{"compound": "single cobalt adatom on iridium (111) subjected to 1.5% in-plane biaxial compression", "method": "transition-state theory on RPBE with r2SCAN+rVV10's prefactor", "remark": "not checked against measurements", "surface-diffusion hop rate per path, lowest-barrier direction, 25 °C [s⁻¹]": 1.7e+09, "surface-diffusion hop rate per path, lowest-barrier direction, 100 °C [s⁻¹]": 7.2e+09, "surface-diffusion hop rate per path, lowest-barrier direction, 250 °C [s⁻¹]": 3.8e+10, "surface-diffusion hop rate per path, lowest-barrier direction, 400 °C [s⁻¹]": 9.4e+10}
{"compound": "one adsorbed Zr atom on an Ag(111) substrate", "method": "transition-state theory on RPBE with r2SCAN+rVV10's prefactor", "remark": "the same calculation in r2SCAN+rVV10 missed its lab check on barriers; only a scale, as the barrier is under 3 kT", "surface-diffusion hop rate per path, lowest-barrier direction, 25 °C [s⁻¹]": 5.6e+11, "surface-diffusion hop rate per path, lowest-barrier direction, 100 °C [s⁻¹]": 6.6e+11, "surface-diffusion hop rate per path, lowest-barrier direction, 250 °C [s⁻¹]": 8e+11, "surface-diffusion hop rate per path, lowest-barrier direction, 400 °C [s⁻¹]": 8.9e+11}
{"compound": "single Pt atom adsorbed on a pseudomorphic Cu single layer on Pt(111)", "method": "transition-state theory on PBEsol", "remark": "not checked against measurements; the added element's arrangement is assumed; the prefactor is assumed, and may be tenfold off; only a scale, as the barrier is under 3 kT", "surface-diffusion hop rate per path, lowest-barrier direction, 250 °C [s⁻¹]": 6.7e+11, "surface-diffusion hop rate per path, lowest-barrier direction, 400 °C [s⁻¹]": 1.6e+12}
{"compound": "one adsorbed P atom on an Ru(10-10) substrate", "method": "transition-state theory on r2SCAN+rVV10 with PBEsol's prefactor", "remark": "this method missed its lab check on barriers; the slab's magnetism may be an artefact", "surface-diffusion hop rate per path, lowest-barrier direction, 25 °C [s⁻¹]": 9.8, "surface-diffusion hop rate per path, lowest-barrier direction, 100 °C [s⁻¹]": 2200, "surface-diffusion hop rate per path, lowest-barrier direction, 250 °C [s⁻¹]": 1.1e+06, "surface-diffusion hop rate per path, lowest-barrier direction, 400 °C [s⁻¹]": 3.3e+07}
{"compound": "a single Na adatom on monolayer 1T-SnS2", "method": "transition-state theory on rev-vdW-DF2 with r2SCAN+rVV10's prefactor", "remark": "the same calculation in r2SCAN+rVV10 missed its lab check on barriers", "surface-diffusion hop rate per path, lowest-barrier direction, 25 °C [s⁻¹]": 3.4e+10, "surface-diffusion hop rate per path, lowest-barrier direction, 100 °C [s⁻¹]": 8.1e+10}
{"compound": "single Co adatom on monolayer h-BN under 1.5% of biaxial tension", "method": "transition-state theory on PBEsol with r2SCAN+rVV10's prefactor", "remark": "the same calculation in r2SCAN+rVV10 missed its lab check on barriers; a closer site of lower spin may have been missed", "surface-diffusion hop rate per path, lowest-barrier direction, 25 °C [s⁻¹]": 6.2e+07, "surface-diffusion hop rate per path, lowest-barrier direction, 100 °C [s⁻¹]": 5.6e+08, "surface-diffusion hop rate per path, lowest-barrier direction, 250 °C [s⁻¹]": 6.9e+09, "surface-diffusion hop rate per path, lowest-barrier direction, 400 °C [s⁻¹]": 2.7e+10}
{"compound": "single B atom adsorbed on monolayer 1T-ZrS₂", "method": "transition-state theory on HSE06//r2SCAN+rVV10 with r2SCAN+rVV10's prefactor", "remark": "the same calculation in r2SCAN+rVV10 missed its lab check on barriers; the program warned about an electronic state; may depend on the cell and k-mesh", "surface-diffusion hop rate per path, lowest-barrier direction, 25 °C [s⁻¹]": 140000, "surface-diffusion hop rate per path, lowest-barrier direction, 100 °C [s⁻¹]": 5.3e+06, "surface-diffusion hop rate per path, lowest-barrier direction, 250 °C [s⁻¹]": 3.4e+08, "surface-diffusion hop rate per path, lowest-barrier direction, 400 °C [s⁻¹]": 3.4e+09}
{"compound": "isolated W atom adsorbed on 1L-WSe₂ at +1.5% biaxial strain", "method": "transition-state theory on rev-vdW-DF2 with r2SCAN+rVV10's prefactor", "remark": "the same calculation in r2SCAN+rVV10 missed its lab check on barriers; a closer site of lower spin may have been missed; the adatom is metastable, as it's lower once it enters or rearranges the surface", "surface-diffusion hop rate per path, lowest-barrier direction, 25 °C [s⁻¹]": 2.9e+06, "surface-diffusion hop rate per path, lowest-barrier direction, 100 °C [s⁻¹]": 5.2e+07, "surface-diffusion hop rate per path, lowest-barrier direction, 250 °C [s⁻¹]": 1.4e+09, "surface-diffusion hop rate per path, lowest-barrier direction, 400 °C [s⁻¹]": 8.7e+09}
{"compound": "a single Al adatom on 4H-SiC(0001), with one H on each top Si atom", "method": "transition-state theory on r2SCAN+rVV10", "remark": "this method missed its lab check on barriers; may depend on the cell and k-mesh; the prefactor is assumed, and may be tenfold off; only a scale, as the barrier is under 3 kT", "surface-diffusion hop rate per path, lowest-barrier direction, 25 °C [s⁻¹]": 2.5e+12, "surface-diffusion hop rate per path, lowest-barrier direction, 100 °C [s⁻¹]": 3.8e+12, "surface-diffusion hop rate per path, lowest-barrier direction, 250 °C [s⁻¹]": 6.5e+12, "surface-diffusion hop rate per path, lowest-barrier direction, 400 °C [s⁻¹]": 9.4e+12}
{"compound": "a single Ti adatom on Co(0001) under 1.5% of biaxial compression", "method": "transition-state theory on RPBE", "remark": "not checked against measurements", "surface-diffusion hop rate per path, lowest-barrier direction, 25 °C [s⁻¹]": 3.6e+09, "surface-diffusion hop rate per path, lowest-barrier direction, 100 °C [s⁻¹]": 1.4e+10, "surface-diffusion hop rate per path, lowest-barrier direction, 250 °C [s⁻¹]": 6.2e+10}
{"compound": "single manganese adatom on copper (100) subjected to 1.5% in-plane biaxial compression", "method": "transition-state theory on r2SCAN+rVV10", "remark": "not checked against measurements", "surface-diffusion hop rate per path, lowest-barrier direction, 25 °C [s⁻¹]": 570000, "surface-diffusion hop rate per path, lowest-barrier direction, 100 °C [s⁻¹]": 1.3e+07, "surface-diffusion hop rate per path, lowest-barrier direction, 250 °C [s⁻¹]": 4.6e+08, "surface-diffusion hop rate per path, lowest-barrier direction, 400 °C [s⁻¹]": 3.3e+09}
{"compound": "one adsorbed Bi atom on an Re(0001) substrate", "method": "transition-state theory on RPBE with r2SCAN+rVV10's prefactor", "remark": "the same calculation in r2SCAN+rVV10 missed its lab check on barriers", "surface-diffusion hop rate per path, lowest-barrier direction, 25 °C [s⁻¹]": 1.6e+10, "surface-diffusion hop rate per path, lowest-barrier direction, 100 °C [s⁻¹]": 3.6e+10}
{"compound": "a single Sn adatom on Mo(211)", "method": "transition-state theory on r2SCAN+rVV10", "remark": "this method missed its lab check on barriers; the slab's magnetism may be an artefact", "surface-diffusion hop rate per path, lowest-barrier direction, 25 °C [s⁻¹]": 340000, "surface-diffusion hop rate per path, lowest-barrier direction, 100 °C [s⁻¹]": 7.7e+06, "surface-diffusion hop rate per path, lowest-barrier direction, 250 °C [s⁻¹]": 2.7e+08, "surface-diffusion hop rate per path, lowest-barrier direction, 400 °C [s⁻¹]": 1.9e+09}
{"compound": "one adsorbed Au atom on an Rh(110) substrate", "method": "transition-state theory on PBEsol", "remark": "the same calculation in r2SCAN+rVV10 missed its lab check on barriers", "surface-diffusion hop rate per path, lowest-barrier direction, 25 °C [s⁻¹]": 68, "surface-diffusion hop rate per path, lowest-barrier direction, 100 °C [s⁻¹]": 8300, "surface-diffusion hop rate per path, lowest-barrier direction, 250 °C [s⁻¹]": 2e+06, "surface-diffusion hop rate per path, lowest-barrier direction, 400 °C [s⁻¹]": 4.2e+07}
{"compound": "single Ni atom adsorbed on monolayer 1T-HfSe₂", "method": "transition-state theory on rev-vdW-DF2 with r2SCAN+rVV10's prefactor", "remark": "the same calculation in r2SCAN+rVV10 missed its lab check on barriers", "surface-diffusion hop rate per path, lowest-barrier direction, 25 °C [s⁻¹]": 0.0035, "surface-diffusion hop rate per path, lowest-barrier direction, 100 °C [s⁻¹]": 3.6, "surface-diffusion hop rate per path, lowest-barrier direction, 250 °C [s⁻¹]": 9900, "surface-diffusion hop rate per path, lowest-barrier direction, 400 °C [s⁻¹]": 800000}
{"compound": "single Al adatom supported on a WS₂ monolayer sheet", "method": "transition-state theory on r2SCAN+rVV10", "remark": "this method missed its lab check on barriers", "surface-diffusion hop rate per path, lowest-barrier direction, 25 °C [s⁻¹]": 6.4e+09, "surface-diffusion hop rate per path, lowest-barrier direction, 100 °C [s⁻¹]": 2.3e+10, "surface-diffusion hop rate per path, lowest-barrier direction, 250 °C [s⁻¹]": 9.7e+10}
{"compound": "hydrogen adatom on vanadium (110)", "method": "transition-state theory on PBEsol", "remark": "the same calculation in r2SCAN+rVV10 missed its lab check on barriers", "surface-diffusion hop rate per path, lowest-barrier direction, 25 °C [s⁻¹]": 2.5e+08, "surface-diffusion hop rate per path, lowest-barrier direction, 100 °C [s⁻¹]": 2.3e+09, "surface-diffusion hop rate per path, lowest-barrier direction, 250 °C [s⁻¹]": 3e+10, "surface-diffusion hop rate per path, lowest-barrier direction, 400 °C [s⁻¹]": 1.3e+11}
{"compound": "single V adatom on clean NiSi(010) (Pnma setting with b as the shortest axis)", "method": "transition-state theory on r2SCAN+rVV10", "remark": "this method missed its lab check on barriers; the adatom is metastable, as it's lower once it enters or rearranges the surface; probably depends on the cell's size; functionals disagree on its spin; the thin slab distorts; the surface is metastable, as it has a lower form", "surface-diffusion hop rate per path, lowest-barrier direction, 25 °C [s⁻¹]": 9e-11, "surface-diffusion hop rate per path, lowest-barrier direction, 100 °C [s⁻¹]": 3.5e-06, "surface-diffusion hop rate per path, lowest-barrier direction, 250 °C [s⁻¹]": 0.61, "surface-diffusion hop rate per path, lowest-barrier direction, 400 °C [s⁻¹]": 490}
{"compound": "isolated Bi atom on 2×1-reconstructed Si(100) with each dimer atom capped by one H", "method": "transition-state theory on r2SCAN+rVV10", "remark": "this method missed its lab check on barriers; it may desorb before it hops; the search for paths was incomplete; a lower route may have been missed; the prefactor is assumed, and may be tenfold off", "surface-diffusion hop rate per path, lowest-barrier direction, 25 °C [s⁻¹]": 4.4e-19, "surface-diffusion hop rate per path, lowest-barrier direction, 100 °C [s⁻¹]": 1e-12, "surface-diffusion hop rate per path, lowest-barrier direction, 250 °C [s⁻¹]": 1.9e-05, "surface-diffusion hop rate per path, lowest-barrier direction, 400 °C [s⁻¹]": 0.22}
{"compound": "one adsorbed Co atom on an Mg(0001) substrate", "method": "transition-state theory on PBEsol with r2SCAN+rVV10's prefactor", "remark": "the same calculation in r2SCAN+rVV10 missed its lab check on barriers; only a scale, as the barrier is under 3 kT", "surface-diffusion hop rate per path, lowest-barrier direction, 25 °C [s⁻¹]": 9.8e+11, "surface-diffusion hop rate per path, lowest-barrier direction, 100 °C [s⁻¹]": 1.2e+12, "surface-diffusion hop rate per path, lowest-barrier direction, 250 °C [s⁻¹]": 1.4e+12, "surface-diffusion hop rate per path, lowest-barrier direction, 400 °C [s⁻¹]": 1.6e+12}
{"compound": "one adsorbed Pb atom on an Au(111) substrate", "method": "transition-state theory on PBEsol with r2SCAN+rVV10's prefactor", "remark": "the same calculation in r2SCAN+rVV10 missed its lab check on barriers", "surface-diffusion hop rate per path, lowest-barrier direction, 25 °C [s⁻¹]": 1.9e+10, "surface-diffusion hop rate per path, lowest-barrier direction, 100 °C [s⁻¹]": 4.3e+10}
{"compound": "single Zn atom adsorbed on monolayer 1T-HfS₂", "method": "transition-state theory on r2SCAN+rVV10", "remark": "this method missed its lab check on barriers; the prefactor is assumed, and may be tenfold off; only a scale, as the barrier is under 3 kT", "surface-diffusion hop rate per path, lowest-barrier direction, 25 °C [s⁻¹]": 1.3e+12, "surface-diffusion hop rate per path, lowest-barrier direction, 100 °C [s⁻¹]": 2.2e+12, "surface-diffusion hop rate per path, lowest-barrier direction, 250 °C [s⁻¹]": 4.4e+12, "surface-diffusion hop rate per path, lowest-barrier direction, 400 °C [s⁻¹]": 6.9e+12}
{"compound": "a single Sn adatom on Zr(0001)", "method": "transition-state theory on r2SCAN+rVV10 with PBEsol's prefactor", "remark": "this method missed its lab check on barriers; the slab's magnetism may be an artefact", "surface-diffusion hop rate per path, lowest-barrier direction, 25 °C [s⁻¹]": 1.1e+10, "surface-diffusion hop rate per path, lowest-barrier direction, 100 °C [s⁻¹]": 2.9e+10}
{"compound": "single Cl adatom supported on a MoTe₂ monolayer sheet", "method": "transition-state theory on r2SCAN+rVV10", "remark": "this method missed its lab check on barriers", "surface-diffusion hop rate per path, lowest-barrier direction, 25 °C [s⁻¹]": 2e+10, "surface-diffusion hop rate per path, lowest-barrier direction, 100 °C [s⁻¹]": 5.1e+10}